Formula & Case & Method & Remark & Result \\
\hline
polar orthorhombic Hf0.5Zr0.5O2 (space group Pca2_1) with 6.25% of the cations replaced by Ba and 12.5% by Nb & stress-free, one quasi-random Hf13Zr13Nb4Ba2O64 cell & r2SCAN+rVV10 & - & effective coordination number of Ba 6.8; mean bond length of Ba 2.511 Å; effective coordination number of O 3.2; mean bond length of O 2.123 Å \\
polar orthorhombic Hf0.5Zr0.5O2 (space group Pca2_1) with 6.25% of the cations replaced by Ba and 6.25% by W & stress-free, one quasi-random Hf14Zr14Ba2W2O64 cell & r2SCAN+rVV10 & - & effective coordination number of Ba 7.0; mean bond length of Ba 2.513 Å; effective coordination number of Hf 6.3; mean bond length of Hf 2.122 Å; effective coordination number of Zr 6.5; mean bond length of Zr 2.145 Å \\
tetragonal (P42/nmc) HfO2:Ba with Ba at a cation-site fraction of 6.25% and compensating V_O at an O-site fraction of 3.12% & clamped to the polar phase's (001) plane at -2% biaxial strain, in its own lowest orientation, one quasi-random Hf30Ba2O62 cell & r2SCAN+rVV10 & the tetragonal cell is distorted, and is tetragonal only on average & effective coordination number of Ba 7.6; mean bond length of Ba 2.610 Å; effective coordination number of Hf 6.6; mean bond length of Hf 2.122 Å; effective coordination number of O 3.3; mean bond length of O 2.127 Å \\
perovskite SrTiO3 with 6 Ba for Sr and 6 Zr for Ti in 8 formula units & one quasi-random cell, stress-free, space group Cm & r2SCAN+rVV10 & not checked against measurements & effective coordination number of Ba 11.1; largest displacement of Ba from its ideal site 0.11 Å; mean bond length of Zr 2.092 Å; shortest bond of Zr 2.050 Å; effective coordination number of Zr 6; largest displacement of Zr from its ideal site 0.04 Å \\